DFT results

With r²SCAN, we obtain for Ti2CrCoPt2Al2 (space group P-4m2) an E$_{form}$ of -0.76 eV/atom.